{"compound": "amorphous InGaZnO4 of low density (5.53 g/cm³)", "system": "Ga atom (bonded to 4 O; to 5 O without the defect; 3.71 Å from the defect) at an O vacancy holding two H (charge 0; as two H on metals; the missing O was bonded to 3 In and 1 Ga; nearest metals Ga at 1.9 Å, In at 2.3 Å, In at 2.4 Å, In at 2.8 Å and In at 3.6 Å)", "method": "LAK on r2SCAN geometries", "remark": "such values missed their lab check; a learned potential made the glass; includes a lasting rearrangement of the glass", "⁷¹Ga QCC (C_Q) [MHz]": 14.7}
{"compound": "amorphous SiO₂ film surface with an areal OH density of 4.1/nm²", "system": "reaction Ru(tmm)(CO)3 → Ru(tmm)(CO)2* + CO (Ru(tmm)(CO)3 = tricarbonyl(trimethylenemethane)ruthenium) at a full inhibitor layer of (tert-butyl)(dimethylamino)dimethylsilane (bound by SiMe2(tBu)(NMe2) + H* → SiC6H15* + C2H7N; 2.1 per nm²), 1.45 nm² cell", "method": "r2SCAN+rVV10", "remark": "not checked against measurements; from a constrained structure, not a true saddle; one patch of a glass that a learned potential made; the slab has a lower form", "ΔETS (vs. separated reactants) [eV]": 1.57, "activation barrier from the adsorbed state [eV]": 2.23, "transition-state energy difference between the inhibited and uninhibited surfaces (inhibited − uninhibited, each at its best site) [eV]": 0.54}